Ti<sub>2</sub>ZrMoSe<sub>8</sub> (space group P2/m) | r2SCAN+rVV10 (remark: doubtful) | enthalpy of formation -1.14 eV/atom
Na<sub>2</sub>InBS<sub>4</sub> (space group I-4) | optPBE-vdW | enthalpy of formation -0.91 eV/atom
CdIrLi<sub>2</sub> (space group I4/mmm) | PET-OMat-S (machine-learned potential) | enthalpy of formation -0.10 eV/atom
WTiS2Se2 (space group P3m1) | optB88-vdW (remark: doubtful: it includes the strain energy of another functional's geometry) | enthalpy of formation -0.96 eV/atom
Au<sub>5</sub>YS<sub>4</sub> (space group P-1) | vdW-DF-C09 (remark: doubtful: it includes the strain energy of another functional's geometry) | enthalpy of formation -0.47 eV/atom
RuRhCo<sub>4</sub> (space group C2/m) | DFT (LDA) (remark: doubtful: it includes the strain energy of another functional's geometry) | enthalpy of formation 0.55 eV/atom
Li<sub>3</sub>NpSe<sub>4</sub> (space group Fmmm) | SevenNet-l3i5 (machine-learned potential) | enthalpy of formation -1.12 eV/atom
Mo<sub>3</sub>GaC<sub>2</sub> (space group P6<sub>3</sub>/mmc) | TPSS (remark: doubtful: it includes the strain energy of another functional's geometry) | enthalpy of formation -0.09 eV/atom
TaFe<sub>2</sub>Al (space group P4/mmm) | DFT-PBEsol | enthalpy of formation -0.40 eV/atom
Nb<sub>2</sub>AuAl (space group I4/mmm) | vdW-DF3-opt1 | enthalpy of formation -0.33 eV/atom
Ba4CuAuSb2 (space group P4/mmm) | DFT (LDA) (remark: doubtful: it includes the strain energy of another functional's geometry) | enthalpy of formation -0.74 eV/atom
LuZnSbO (space group P4/nmm) | DFT-r2SCAN | enthalpy of formation -1.79 eV/atom
MgHg<sub>2</sub>SSe<sub>2</sub> (space group P3m1) | PBEsol+D3(BJ) (remark: doubtful: it includes the strain energy of another functional's geometry) | enthalpy of formation -0.52 eV/atom
Cs<sub>2</sub>TaOCl<sub>5</sub> (space group I4mm) | DFT (LDA) | enthalpy of formation -2.31 eV/atom
CrMoB4 (space group P6/mmm) | DFT-HSE06 (remark: doubtful) | enthalpy of formation -0.30 eV/atom
Cs2Cu2ZrTe4 (space group C222) | AM05 (remark: doubtful: it includes the strain energy of another functional's geometry) | enthalpy of formation -0.64 eV/atom